First-principles data

We ran OFR2 on Mg2Zn2STe3 in Pmm2 (+3% uniaxial strain along [100]) and found that its volume per atom is 27.9 Å³ per atom.
When Cd2K2OSe2 in C2/m (+1.5% (010) biaxial strain) is calculated with r2SCAN+rVV10, the volume per atom is 25.2 Å³ per atom.
When Ag3S4TiTl in P-43m is calculated with vdW-DF-cx, the volume per atom is 24.9 Å³ per atom.
We ran LDA on F5PdRb2 in P4/mmm and found that its volume per atom is 17.4 Å³ per atom.